formula & space group & system & theory & remark & result & observed \\
\hline
amorphous In-Ga-Zn oxide (In:Ga:Zn = 1:1:2) & - & O atom (bonded to 2 In, 1 Ga and 1 Zn; 3.69 Å from the defect) at an O vacancy holding two H (charge 0; as two H on metals; the missing O was bonded to 3 In and 1 Zn; nearest metals In at 2.1 Å, Zn at 2.3 Å, In at 2.5 Å, In at 2.6 Å and Zn at 3.4 Å) & HSE06 on r2SCAN geometries & such values missed their lab check; a learned potential made the glass; includes a lasting rearrangement of the glass & ¹⁷O C_Q -2.80 MHz & - \\
elementary step BHCl₂* + * → BHCl* + Cl* on Rh(111) & - & - & optB88-vdW//rev-vdW-DF2 & the same calculation in rev-vdW-DF2 missed its lab check; further bonds break past the saddle & activation energy (Ea) relative to the adsorbed reactant state 0.12 eV; transition-state energy relative to the gas-phase reactant -1.50 eV & - \\
alpha-alumina & - & point defect N_O, C2 geometry, q = -1 & HSE06 at r2SCAN's lattice & - & average distance between the defect N atom and 4 neighboring Al atoms 1.852 Å & - \\
free pair of neutral titanium and krypton atoms & - & lowest state found, referenced to the free atoms & scalar-relativistic Hartree-Fock & not checked against measurements & interatomic potential at 2 Å 4.691 eV; interatomic potential at 2.2 Å 2.654 eV; interatomic potential at 2.4 Å 1.624 eV; interatomic potential at 2.6 Å 1.075 eV; interatomic potential at 2.8 Å 0.754 eV; interatomic potential at 3 Å 0.542 eV & - \\
aluminum phosphide (AlP) & F-43m, #216 & 90-degree Shockley partial, Burgers vector 1/6⟨112⟩, line along ⟨110⟩, glide plane (111), core structure: glide set, with the double-period reconstruction, dipole array with cores 19 Å apart & r2SCAN & not checked against measurements & shortest Al–P bond at the P dislocation core 2.30 Å; longest Al–P bond length in the P dislocation core 2.49 Å; P–P bond distance in the P core 2.26 Å & - \\
gas-phase reaction Mo(EtCp)2H2 + NH3 → Mo(EtCp)H2(NH2) + EtCpH & - & - & transition-state theory on ωB97M(2)//PBE0-D3(BJ) & not checked against measurements; the saddle lies below the separated products; the barrier from the reactants' complex may be much higher & log10(k′/s⁻¹), with k′ the pseudo-first-order rate constant at 100 Pa co-reactant and 200 °C -21.5; log10(k′/s⁻¹), with k′ the pseudo-first-order rate constant at 100 Pa co-reactant and 300 °C -17.4; log10(k′/s⁻¹), with k′ the pseudo-first-order rate constant at 100 Pa co-reactant and 400 °C -14.5 & - \\
amorphous phase of InGaZnO₄ (3 K/ps quench) & - & O atom (bonded to 1 In, 1 Ga and 2 Zn at 1.83 to 2.63 Å), quenched structure 8, no defects & r2SCAN & such values missed their lab check; a learned potential made the glass & ¹⁷O C_Q -4.30 MHz; quadrupolar asymmetry 0.35 & - \\
amorphous Ga-Zn-O with Ga:Zn = 2:1 & - & O atom (bonded to 1 Ga and 2 Zn; 3.27 Å from the defect) at an O vacancy (charge +2; the missing O was bonded to 1 Ga and 2 Zn; nearest metals Ga at 1.9 Å, Zn at 2.9 Å, Ga at 2.9 Å, Zn at 3.0 Å and Zn at 3.1 Å) & r2SCAN & such values missed their lab check; a learned potential made the glass & ¹⁷O C_Q 5.33 MHz; quadrupolar asymmetry 0.35 & - \\
bare (100) facet of TiN & - & etch step SF6(g) → 2 F (each on 1 Ti) + SF4 (on 1 Ti), where the SF4 is held only through its F, with no bond from its S to the surface (SF6 breaking its S-F bond), periodic surface cell, 1.16 nm² in area & r2SCAN+rVV10 & not checked against measurements & reaction energy from the separated reactants to the product -5.77 eV & - \\
NbSi2 & P6422 & (10-12) surface, outer planes as cut: Si/Si2/Si/NbSi at depths of 0.0/0.5/0.9/1.3 Å & rev-vdW-DF2 & not checked against measurements & work function Φ 5.05 eV & NbSi2 (P6222): work function = 4.19 eV (298 K) \\
a free-standing (101) film of 8 cation layers cut from polar orthorhombic (Pca21) HfO2 & - & polar axis c, with 1 HF taken up on each face per 36 Å² cell & r2SCAN+rVV10 & not checked against measurements & bulk energy of the parent phase with respect to monoclinic P21/c bulk 44.8 meV per cation & - \\
gas-phase dissociative electron attachment e⁻ + SiMe3(OMe) → SiMe2(OMe)⁻ + CH3 & - & - & r2SCAN-D4//ωB97X-D3(BJ) & not checked against measurements & thermochemical reaction threshold ΔE(0 K) 2.87 eV & - \\
amorphous Si3N4 with 4.3 NH2 and 4.3 NH per nm² & - & reaction [C6H5S]* + MoCl5 → Cl* + [C6H5S]MoCl4 at a full inhibitor layer of benzenethiol (bound by PhSH + NH2* → C6H5S* + NH3; 3.4 per nm²), 1.16 nm² cell, gas at 10 Pa & transition-state theory on r2SCAN+rVV10 & not checked against measurements; from a constrained structure, not a true saddle; its edge-sharing tetrahedra may be unusually reactive; one patch of a glass that a learned potential made; the slab has a lower form; with estimated vibrations & log10 of the net rate per site in s⁻¹ at 250 °C, ignoring competing reactions -10.4; log10 of the net rate per site in s⁻¹ at 400 °C, ignoring competing reactions -8.5; log10 of the net rate per site in s⁻¹ at 550 °C, ignoring competing reactions -7.3 & - \\
a-InGaZnO (In:Ga:Zn = 10:1:1) & - & O atom (bonded to 3 In and 1 Zn; 3.51 Å from the defect) at interstitial H (charge -1; as H on metal; nearest metals In at 1.7 Å, In at 2.2 Å, Zn at 2.3 Å, Zn at 3.4 Å and In at 3.5 Å) & r2SCAN & such values missed their lab check; a learned potential made the glass; usually not the lowest form at this charge; includes a lasting rearrangement of the glass & ¹⁷O C_Q 2.79 MHz; quadrupolar asymmetry 0.53 & - \\
the gas-phase reaction Al(NEtMe)3 → Al(NEtMe)2 + NEtMe & - & - & ωB97M(2)//PBE0-D3(BJ) & not checked against measurements & bond dissociation enthalpy (BDE) at 298 K 385.2 kJ/mol & - \\
elementary step SiH₂F₂* + * → SiHF₂* + H* on W(110) & - & - & rev-vdW-DF2 & not checked against measurements & reaction energy at infinite separation of the adsorbed species -0.17 eV & - \\
the reaction C2H2* + O* → CHC* + OH* on Ru(0001) & - & - & RPBE//rev-vdW-DF2 & - & barrier height from the separately adsorbed reactants 1.84 eV & - \\
gallium nitride (GaN) & - & Sn_Ga-V_N associate, charge +2, atom: Ga with 3 N at 1.89 to 1.90 Å, 2.1 Å from the defect & r2SCAN & the vacancy's electrons may be shared out unevenly & QTAIM atomic charge of Ga in the ground state 1.42 e; Δq_Bader(Ga) relative to the pristine bulk -0.19 e & - \\
amorphous In-Ga-Zn oxide (In:Ga:Zn = 1:1:4) & - & O atom (bonded to 2 In and 2 Zn; 3.52 Å from the defect) at interstitial H (charge -1; as a hydroxyl; nearest metals Zn at 2.2 Å, Zn at 2.7 Å, In at 2.7 Å, Zn at 2.7 Å and Zn at 2.8 Å) & HSE06 on r2SCAN geometries & such values missed their lab check; a learned potential made the glass; it may ionize in a larger cell; metals trap two of the electrons, and in HSE06 such forms are almost never as stable as charge +1 & ¹⁷O C_Q -3.25 MHz & - \\
fully passivated Si(100)-2×1 with one OH on each dimer atom along one side of the row and one H on each along the other & - & band of the antisymmetric Mo-O stretch of O bonded to Mo (one mode per cell) at the reacting site after the step O-H* + MoO2Cl2 → O-MoO2Cl* + HCl, computational cell 1.2 nm² in area & rev-vdW-DF2 & not checked against measurements; the product may have lower forms & infrared intensity per cell for polarization perpendicular to the surface 47 km/mol & - \\
clean Cu₂O(111) slab & - & surface Cu atom (bonded to 2 O; 0.7 Å below the surface's top heavy atom; one of 12 alike) & PBEsol ΔSCF on r2SCAN+rVV10 geometries & its lab check passed, but had no case like this; another termination may be more stable; the surface is metastable, as it has a lower form; its calibration, in a metal, may not carry over; less sure, as electrons probably drifted into a level that the hole pulls down; less sure for a transition metal in a compound & Cu 2p3/2 XPS binding energy on the vacuum scale with single-line experimental calibration 937.68 eV & - \\
AsHF₂ → AsHF + F (gas phase) & - & - & PBE0-D3(BJ)//ωB97X-D3(BJ) & not checked against measurements & 0 K bond dissociation energy 4.49 eV & - \\
acetic acid adsorbed on bare β-Ga2O3(010) & - & molecularly adsorbed at 0.73 per nm² & r2SCAN+rVV10 & the surface is metastable, as it has a lower form; at best metastable, as a reacted form is lower in r2SCAN+rVV10; a bond of the surface opens & E_ads (negative for stable adsorption) -2.15 eV & - \\
NiCp2 adsorbed on bare Mo(110) & - & coverage 0.89 per nm², reacted: split into NiC10H9 (on Mo) and H (on Mo), 6 Ni-C and 1 C-H bonds opened & rev-vdW-DF2 & the same calculation in r2SCAN+rVV10 missed its lab check; other products may be lower & reactive adsorption energy E_ads vs. gas-phase adsorbate (more negative = stronger binding) -5.34 eV & - \\
rutile cell of 8 TiO₂ formula units in which 4 Ga and 4 Ta occupy Ti sites & - & space group P-421m, lowest-energy configuration sampled, fully relaxed at zero pressure & DD-PBE0 on r2SCAN+rVV10 geometries & not checked against measurements & calculated bandgap 4.24 eV & - \\
TiO₂:Er (rutile, 2 Er_Ti + 1 V_O in 8 f.u.) & - & minimum-energy arrangement among those tried, cell and ions relaxed to zero stress, Imm2, a ≤ b along the undistorted rutile axes, single-domain state, fixed cell, 0 K & r2SCAN+rVV10 with PBEsol's Born charges and ε∞ & this method missed its lab check; undoped rutile TiO2 comes out much too soft & relative permittivity εr in the c direction from the D–E chord between ±1 MV/cm 41.3; P_ind along c (E = 1 MV/cm) 3.57 μC/cm²; energy-storage density W at E = 1 MV/cm (E ∥ c) 1.77 J/cm³ & - \\
gas-phase dissociation Sn(nBu)Cl3 → Sn(nBu)Cl2 + Cl & - & - & r2SCAN-D4//ωB97X-D3(BJ) & not checked against measurements & 0 K bond dissociation energy 3.71 eV & - \\
third transition state in the aqueous oxidation of the Ge-Si bond of GeHF2-SiH3 (a cluster model of SiGe) by H2O2 & - & 3 further explicit waters, etchant at 1 mol/L, multistep oxidation; at this point: Ge-O forms, O-O breaks and H transfer & ωB97M-V/SMD//B3LYP-D4 & - & Wiberg bond index of the Ge–Si bond to the leaving group 0.16; IAO charge on the central Ge atom 0.76 e; IAO charge on the leaving Si 0.94 e; Wiberg bond index of the forming Ge–O bond 0.23 & - \\
gas-phase dissociative ionization e⁻ + SnMeCl → SnCl⁺ + CH3 + 2 e⁻ & - & - & B2GP-PLYP-D3(BJ)//ωB97X-D3(BJ) & not checked against measurements & thermochemical reaction threshold ΔE(0 K) 9.45 eV & - \\
the aqueous equilibrium [Mg(NH2OH)(H2O)5]²⁺ ⇌ [Mg(NH2OH)(OH)(H2O)4]⁺ + H⁺ & - & ligand, in any protonation state: hydroxylamine & ωB97M-V/SMD//B3LYP-D4 with 12 explicit outer waters & this method missed its lab check; the method's mean absolute error on like measurements is 1.6 log units & acid ionization constant (pK_a) at 25 °C 8.0; ΔrG⦵(25 °C) 45.4 kJ/mol & - \\
the gas-phase dissociative ionization e⁻ + HfCp2H → HfCpH⁺ + Cp + 2 e⁻ & - & - & ωB97M-V//ωB97X-D3(BJ) & not checked against measurements & thermochemical reaction threshold ΔE(0 K) 11.10 eV & - \\
AlN(10-10) surface with each top-layer Al capped by one NH₂ and each top-layer N by one H & - & band of the Al-N stretch of NH2 bonded to Al (mixed with the motion of the slab's own bonds; one mode per cell), computational cell 0.9 nm² in area & r2SCAN+rVV10 & - & harmonic vibrational wavenumber ν̃ 766 cm^-1 & - \\